First-principles data

When the (113) face of W3Al8 in C2/m, no. 12 is calculated with r²SCAN, the WF is 4.47 eV.
When the (120) face of Zr5Te4 in I4/m, no. 87 is calculated with r²SCAN, the WF is 3.53 eV.
When the (001) surface of TaRu2 in Pnma is calculated with r²SCAN+rVV10, the WF is 4.52 eV.
We ran r²SCAN on the (001) face of Ba2Cd3Bi4 in Cmce, no. 64 and found that its WF is 3.66 eV.
When the (0001) face of CoNb3Se6 in P6322, no. 182 is calculated with r²SCAN, the WF is 4.56 eV.
When the (010) face of Ca2Ag5 in Ibam, no. 72 is calculated with r²SCAN, the WF is 3.24 eV.
We ran r²SCAN on the (401) face of TlSb in C2/m, no. 12 and found that its WF is 3.76 eV.
When the (0001) face of LiCaNi2Ge2 in P-3m1, no. 164 (ISPIN = 1) is calculated with r²SCAN, the WF is 2.20 eV.